Computed values

At the ωB97M-V//r2SCAN+rVV10 with a CCSD(T) cluster correction level, the etch step (*O)SiF3 + HF(g) → *OH + SiF4(g) (HF breaking the last Si-O back bond; once the site has reacted with 2 HF) on amorphous SiO2 surface with 4.1 OH nm⁻² (four-coordinate silicon site, initial bond distances 1.56, 1.57 and 1.57 Å to fluorine and 1.60 Å to oxygen, 1.45 nm² cell) (remark: r2SCAN+rVV10 missed its lab check on barriers; a lower path may exist; one patch of a glass that a learned potential made; one site of one small amorphous model; the surface is metastable, as it has a lower form) shows an activation barrier relative to the adsorbed state of 1.53 eV.